Simulation summary

| Formula | Symmetry | Theory | Theoretical minimum direct band gap with spin-orbit coupling [eV] |
|---|---|---|---|
| K2HgBrCl3 | R-3m | r2SCAN+rVV10 | 2.89 |